[PBEsol on HSE06 geometries] wurtzite gallium nitride, complex formed by nitrogen-site oxygen and gallium-site manganese, charge +1, spin 2, about Cs symmetry, nucleus: Ga with 4 N at 1.94 to 1.97 Å, 3.18 Å from the atom with the most spin, mean of 2 alike: e²qQ/h for ⁶⁹Ga = 7.86 MHz, Voronoi atomic spin population ρ = 0.013 electrons
[DD-PBE0 on HSE06 geometries] β-Ga2O3 (C2/m), Be on Ga's site next to Hf on Ga's site, charge +1, spin 1/2, on the Ga site with 4 O at a mean 1.84 Å and the Ga site with 6 O at a mean 2.00 Å, about C1 symmetry, nucleus: Ga with 6 O at 1.91 to 2.11 Å, 2.11 Å from the atom with the most spin: e²qQ/h for ⁶⁹Ga = 23.3 MHz, Voronoi atomic spin population ρ = -0.006 electrons